First-principles data

compound; symmetry; case; method; remark; result
CoGdIn₅ (112) surface; P4/mmm; -; r2SCAN; on (112), O next to Gd, H to Gd and In; "ΔE‡_diss(H₂O*, r²SCAN) 0.89 eV; r2SCAN E_act for surface dissociation of H₂O (gas-phase initial state) 0.08 eV; r2SCAN energy of H₂O fragments coadsorbed on neighboring sites -0.93 eV; energy of the H₂O dissociation transition state with the r2SCAN functional 0.082 eV"
Mn₂N₂Ni (001) surface; I4/mmm; -; r2SCAN; on (001), next to Mn; "ΔE‡_diss(H₂O*, r²SCAN) 2.05 eV; r2SCAN E_act for surface dissociation of H₂O (gas-phase initial state) 1.68 eV; r2SCAN energy of H₂O fragments coadsorbed on neighboring sites 1.10 eV; energy of the H₂O dissociation transition state with the r2SCAN functional 1.677 eV"
Co₃Hf₂Ni₄ (001) surface; C2/m; -; r2SCAN; on (001), O next to Hf, H to Hf and Ni; "ΔE‡_diss(H₂O*, r²SCAN) 0.41 eV; energy of the H₂O dissociation transition state with the r2SCAN functional -0.322 eV"
HfAs2; Pnma; (210) surface; r2SCAN; on (210), O next to Hf, H to As and Hf; "ΔE‡_diss(H₂O*, r²SCAN) 0.51 eV; r2SCAN energy of H₂O fragments coadsorbed on neighboring sites -1.26 eV; energy of the H₂O dissociation transition state with the r2SCAN functional -0.562 eV"